Simulation summary

[GGA-PBEsol] Hf₂Co₆B [#225] (remark: without LO-TO splitting): top zone-centre optical mode = 672 cm⁻¹